Calculated properties

r2SCAN run on Co₄Cu₃Be₂Al₃ intermetallic (P4/mmm) finished: atomic volume = 10.6 A^3/atom
r2SCAN run on thorium gold phosphide ThAu₂P₂ (I4₁/amd) finished: atomic volume = 22.0 A^3/atom
PBEsol run on lanthanum iridium germanide LaIr₂Ge₂ (I4/mmm) finished: atomic volume = 18.3 A^3/atom
r2SCAN run on lithium magnesium palladium germanide LiMgPdGe (F4̄3m) finished: atomic volume = 14.9 A^3/atom
r2SCAN run on strontium lanthanum platinum antimonide SrLaPt₂Sb₂ (P3̄m1), non-spin-polarized finished: atomic volume = 26.5 A^3/atom
r²SCAN+rVV10 run on rubidium hafnium selenide Rb₄Hf₃Se₁₄ (C2/c) finished: atomic volume = 30.3 A^3/atom
r²SCAN+rVV10 run on potassium yttrium iodide KYI₃ (P6₃/m) finished: atomic volume = 40.1 A^3/atom
optB86b-vdW run on BiGeTe₃ (R3m), non-spin-polarized finished: atomic volume = 30.7 A^3/atom